Compound, System, Functional, Remark, Thermochemical threshold energy at 0 K [eV]
the gas-phase dissociative ionization e⁻ + BMe2(NHtBu) → BMe2 + NHtBu⁺ (rearranged) + 2 e⁻, -, ωB97M-V//ωB97X-D3(BJ), not checked against measurements, 10.47
"electron-induced cleavage of a free Fe(CO)4(PH3) molecule into neutral Fe(CO)3(PH3), the CO⁺ fragment ion and 2 outgoing electrons", -, ωB97M-V//ωB97X-D3(BJ), not checked against measurements; the double hybrid and the other functionals disagree; a ground state's spin is unsure, 15.46
"dissociative electron ionisation of an isolated IrF2 molecule into IrF⁺, atomic fluorine and 2 outgoing electrons", -, ωB97M-V//ωB97X-D3(BJ), not checked against measurements, 14.26
"dissociative electron ionisation of an isolated OsS2 molecule into OsS⁺, atomic sulfur and 2 outgoing electrons", -, B2GP-PLYP-D3(BJ)//ωB97X-D3(BJ), not checked against measurements; a ground state's spin is unsure, 13.52
SiCl3 + rearranged O2CH⁺ + 2e⁻ channel in the electron ionization of gas-phase SiCl3(O2CH), -, CCSD(T)//ωB97X-D3(BJ), not checked against measurements, 12.63
the gas-phase dissociative ionization e⁻ + MoCpBr → MoCp⁺ + Br + 2 e⁻, -, B2GP-PLYP-D3(BJ)//ωB97X-D3(BJ), not checked against measurements, 10.54
the gas-phase dissociative ionization e⁻ + Mg(NEt2)(OH) → Mg(NEt2)⁺ (rearranged) + OH + 2 e⁻, -, B2GP-PLYP-D3(BJ)//ωB97X-D3(BJ), not checked against measurements, 11.28
electron-induced loss of a singly charged hydrogen cation from gas-phase Hf(O)H leaving neutral HfO and 2 free electrons, -, ωB97M-V//ωB97X-D3(BJ), not checked against measurements, 15.61
dissociative electron capture by gaseous CH2Cl2 to give CH2Cl + Cl⁻, -, ωB97M-V//ωB97X-D3(BJ), not checked against measurements, -0.22
the gas-phase dissociative ionization e⁻ + SiCl2(AsH3) → SiCl(AsH3)⁺ + Cl + 2 e⁻, -, CCSD(T)//ωB97X-D3(BJ), not checked against measurements, 10.71
the gas-phase dissociative electron attachment e⁻ + GeH(NMe2) → GeH + NMe2⁻, -, PBE0-D3(BJ)//ωB97X-D3(BJ), not checked against measurements, 2.83
gas-phase dissociative ionization e⁻ + AsMe3 → AsMe2⁺ + CH3 + 2 e⁻, -, PBE0-D3(BJ)//ωB97X-D3(BJ), not checked against measurements, 10.55
gas-phase dissociative electron attachment e⁻ + ZnMe(hfac) → ZnMe + hfac⁻, hfac: hexafluoroacetylacetonato, ωB97M-V//ωB97X-D3(BJ), not checked against measurements, 0.46
electron-induced loss of a singly charged hydrogen cation from gas-phase CoH2F leaving neutral CoHF and 2 free electrons, -, PBE0-D3(BJ)//ωB97X-D3(BJ), "not checked against measurements; a ground state's spin is unsure; a species has a lower, rearranged form", 14.06
the gas-phase ion-pair formation e⁻ + CoHF → CoH⁺ + F⁻ + e⁻, -, PBE0-D3(BJ)//ωB97X-D3(BJ), not checked against measurements, 9.67
electron-induced loss of a singly charged oxygen cation from gas-phase ReO2(OH) leaving neutral ReO(OH) and 2 free electrons, -, r²SCAN-D4//ωB97X-D3(BJ), not checked against measurements, 20.89
gas-phase dissociative ionization e⁻ + SnPhCl3 → SnCl3 + Ph⁺ + 2 e⁻, -, B2GP-PLYP-D3(BJ)//ωB97X-D3(BJ), not checked against measurements, 11.53
gas-phase ion-pair formation e⁻ + BMeBr2 → BBr2⁺ + CH3⁻ + e⁻, -, PBE0-D3(BJ)//ωB97X-D3(BJ), not checked against measurements, 11.65
gas-phase dissociative electron attachment e⁻ + BMe2F → BMe2⁻ + F, -, CCSD(T)//ωB97X-D3(BJ), not checked against measurements, 7.14
gas-phase ion-pair formation e⁻ + MgCl(OtBu) → Mg(OtBu)⁺ (rearranged) + Cl⁻ + e⁻, -, ωB97M-V//ωB97X-D3(BJ), not checked against measurements, 8.27
electron-induced loss of a singly charged chlorine cation from gas-phase ZnCl(OAc) leaving neutral Zn(OAc) and 2 free electrons, -, r²SCAN-D4//ωB97X-D3(BJ), not checked against measurements, 17.43
the gas-phase dissociative ionization e⁻ + SiMe(OMe)2 → Si(OMe)2⁺ + CH3 + 2 e⁻, -, r²SCAN-D4//ωB97X-D3(BJ), not checked against measurements, 10.06
gas-phase ion-pair formation e⁻ + AlH2(tBu) → AlH2⁻ + tBu⁺ + e⁻, -, B2GP-PLYP-D3(BJ)//ωB97X-D3(BJ), not checked against measurements, 8.65
dissociative electron capture by gaseous MoSCl4 to give MoCl4 + S⁻, -, r²SCAN-D4//ωB97X-D3(BJ), not checked against measurements, 0.95
electron-induced ion-pair dissociation of gaseous TiCl4(PH3) into PH3⁺ and TiCl4⁻, -, r²SCAN-D4//ωB97X-D3(BJ), not checked against measurements, 7.39
gas-phase ion-pair formation e⁻ + Ta(NtBu)F3 → Ta(NtBu)F2⁺ + F⁻ + e⁻, -, PBE0-D3(BJ)//ωB97X-D3(BJ), not checked against measurements, 10.96
ion-pair production in the gas phase (e + SnH3Br → SnH2Br⁺ + H⁻ + e), -, ωB97M-V//ωB97X-D3(BJ), not checked against measurements, 10.07
gas-phase dissociative ionization e⁻ + Al(NMe2)3 → Al(NMe2)2 + NMe2⁺ + 2 e⁻, -, ωB97M-V//ωB97X-D3(BJ), "not checked against measurements; a ground state's spin is unsure; the ion is taken intact, though it has a lower isomer", 12.90
gas-phase dissociative electron attachment e⁻ + GaMe(vinyl) → GaMe + C2H3⁻, -, ωB97M-V//ωB97X-D3(BJ), not checked against measurements, 1.01
gas-phase dissociative electron attachment e⁻ + Ti(tBu)Cl3 → TiCl3 + tBu⁻, -, B2GP-PLYP-D3(BJ)//ωB97X-D3(BJ), not checked against measurements, 2.33
the gas-phase dissociative ionization e⁻ + TaCl2I → TaCl2⁺ + I + 2 e⁻, -, B2GP-PLYP-D3(BJ)//ωB97X-D3(BJ), "not checked against measurements; includes a large, rough spin-orbit shift; a ground state's spin is unsure", 11.14
gas-phase dissociative ionization e⁻ + MeCHO → HCO + CH3⁺ + 2 e⁻, parent molecule: acetaldehyde, r²SCAN-D4//ωB97X-D3(BJ), -, 13.48